MgCd2ZnS4 (Cm, No. 8); r²SCAN; average of the 4 shortest interatomic distances from the S site: 2.472 angstrom